First-principles data

Q: What does EAM (force field) give for Ag2 Al1 (space group #59) (-1.5% equibiaxial strain in (001))?
A: The ΔE vs. the undeformed cell is 3.800 meV atom⁻¹ and the mean in-plane stress (negative in compression) is -2.460 GPa.

Q: What does PET-OMAD-S (machine-learned potential) give for spinel ZnGa2O4 (space group Fd-3m) (+1.5% biaxial strain in the (001) plane, other dimensions held)?
A: The ΔE vs. the undeformed cell is 5.487 meV atom⁻¹ and the mean in-plane stress (negative in compression) is 5.452 GPa.

Q: What does rigid-ion Morse (force field) give for Ba3 Ni1 O4 (space group #167) (+1% axial strain in the [0001] direction)?
A: The ΔE vs. the undeformed cell is 0.473 meV atom⁻¹ and the uniaxial stress (tension positive) is 0.796 GPa.

Task: estimate the SevenNet-l3i5 (machine-learned potential) result for Hg1 Mg3 S5 Zn1 (space group #160) (+1.5% biaxial strain parallel to (112̄0), zero out-of-plane strain).
Answer: ΔE vs. the undeformed cell 4.007 meV atom⁻¹ and mean in-plane stress (negative in compression) 1.784 GPa

Q: What does SevenNet-l3i5 (machine-learned potential) give for Co1 Rh3 (space group #221) (-1.5% axial strain in the [110] direction)?
A: The ΔE vs. the undeformed cell is 2.900 meV atom⁻¹ and the uniaxial stress (tension positive) is -4.787 GPa.

Task: estimate the GFN1-xTB (tight binding) result for Al5 As4 Sb1 (space group #82) (+0.75% axial strain in the [001] direction).
Answer: ΔE vs. the undeformed cell 0.183 meV atom⁻¹ and uniaxial stress (tension positive) 0.339 GPa

Task: estimate the PET-MAD-S 1.6 (machine-learned potential) result for Ge4 S1 Se1 Sn4 Te6 (space group #2) (+2.4% biaxial strain parallel to (001), zero out-of-plane strain).
Answer: ΔE vs. the undeformed cell 10.56 meV atom⁻¹ and mean in-plane stress (negative in compression) 2.356 GPa

Q: What does MACE-MPA-0 (machine-learned potential) give for MgPt4PdSb (space group P4/mmm) (+0.75% biaxial strain in the (001) plane)?
A: The ΔE vs. the undeformed cell is 1.053 meV atom⁻¹ and the mean in-plane stress (negative in compression) is 1.282 GPa.

Q: What does DFT-PBEsol give for Cu1 Ga4 Ni5 (space group #123) (-0.8% equibiaxial strain in (001)) (remark: doubtful)?
A: The ΔE vs. the undeformed cell is 0.085 meV atom⁻¹.

Task: estimate the DFT-PBEsol result for SrO2 (space group C2/c) (+0.75% shear strain between [010] and [001]).
Answer: ΔE vs. the undeformed cell 0.087 meV atom⁻¹ and stress in shear 0.257 GPa

Q: What does SevenNet-0+D3(BJ) (machine-learned potential) give for LaTaO4 (space group Cmc21) (+3% uniaxial strain along [100])?
A: The ΔE vs. the undeformed cell is 10.73 meV atom⁻¹ and the uniaxial stress (tension positive) is 8.317 GPa.

Task: estimate the r2SCAN+D3(BJ) result for RuO4 (space group C2/c) (+2% biaxial strain in the (001) plane, other dimensions held).
Answer: ΔE vs. the undeformed cell 0.647 meV atom⁻¹ and mean in-plane stress (negative in compression) 0.676 GPa

Q: What does PET-OMAD-S (machine-learned potential) give for AgInSe2 (space group R-3m) (+2% uniaxial strain along [11-20], other dimensions held)?
A: The ΔE vs. the undeformed cell is 2.726 meV atom⁻¹ and the uniaxial stress (tension positive) is 1.964 GPa.

Task: estimate the r2SCAN+D3(BJ) result for Al1 Ga3 S1 Se3 (space group #156) (+0.75% equibiaxial strain in (0001)).
Answer: ΔE vs. the undeformed cell 1.032 meV atom⁻¹ and mean in-plane stress (negative in compression) 0.949 GPa

Task: estimate the DFT-PBEsol result for Mg3 S2 Te1 (space group #164) (-1% axial strain in the [112̄0] direction).
Answer: ΔE vs. the undeformed cell 0.690 meV atom⁻¹ and uniaxial stress (tension positive) -1.032 GPa

Task: estimate the rev-vdW-DF2 result for Sn2HfF8 (space group C2/m) (+1.5% biaxial strain in the (001) plane, other dimensions held).
Answer: ΔE vs. the undeformed cell 1.044 meV atom⁻¹ and mean in-plane stress (negative in compression) 1.309 GPa